Simulation summary

Q: What does GGA-PBEsol give for RePtS2Te2 (space group Imm2) (+1% biaxial strain in the (100) plane)?
A: The density of states within about 0.4 eV of the Fermi energy is 0.472 states/eV per atom, the ΔE vs. the undeformed cell is 1.086 meV per atom and the average in-plane stress (tensile positive) is 0.763 GPa.

Q: What does r²SCAN give for Ta₃WO₈ (space group No. 8) (under 6 GPa)?
A: The density of states within about 0.4 eV of the Fermi energy is 0.220 states/eV per atom.

Q: What does r2SCAN+rVV10 give for Hf₄CN₃ (space group No. 12) (starting from C2/m structure 1)?
A: The density of states within about 0.4 eV of the Fermi energy is 0.243 states/eV per atom.

Task: estimate the GGA-PBEsol result for Ti2PtNiSi2 (space group Pmn21) (-1.5% biaxial strain in the (010) plane).
Answer: density of states within about 0.4 eV of the Fermi energy 0.445 states/eV per atom, ΔE vs. the undeformed cell 7.493 meV per atom and average in-plane stress (tensile positive) -5.764 GPa

Q: What does r²SCAN give for MnNbC (space group No. 30) ([001] axis strained uniaxially by +3.6%)?
A: The density of states within about 0.4 eV of the Fermi energy is 0.451 states/eV per atom, the DOS spin polarization near E_F is 4.86 % and the maximum site-projected spin moment is 2.507 Bohr magnetons.

Q: What does LDA give for Ni5Ge3 (space group C2/c) (at 20 GPa)?
A: The density of states within about 0.4 eV of the Fermi energy is 0.482 states/eV per atom.

Task: estimate the LDA result for ReMo₂TiS₈ (space group No. 156) (fixed ZrMo₂ReS₈ cell) (remark: doubtful).
Answer: density of states within about 0.4 eV of the Fermi energy 0.308 states/eV per atom

Q: What does SCAN give for NbZrHf₄N₆ (space group No. 156) (biaxially strained by -3% in the (0001) plane)?
A: The density of states within about 0.4 eV of the Fermi energy is 0.291 states/eV per atom.

Q: What does GGA-PBEsol give for Ta5NbC6 (space group Pmmm)?
A: The density of states within about 0.4 eV of the Fermi energy is 0.311 states/eV per atom.

Task: estimate the r²SCAN result for TiZrHfN₃ (space group No. 164) (P3̄m1 ordering, 0% unlike pairs).
Answer: density of states within about 0.4 eV of the Fermi energy 0.327 states/eV per atom

Task: estimate the BLYP result for CuCoFe₂ (space group No. 139).
Answer: density of states within about 0.4 eV of the Fermi energy 0.764 states/eV per atom, DOS spin polarization near E_F -37.31 % and maximum site-projected spin moment 2.621 Bohr magnetons

Task: estimate the r2SCAN+rVV10 result for ordered TaW₀.₅Mo₀.₅Se₄ (space group No. 156).
Answer: density of states within about 0.4 eV of the Fermi energy 0.335 states/eV per atom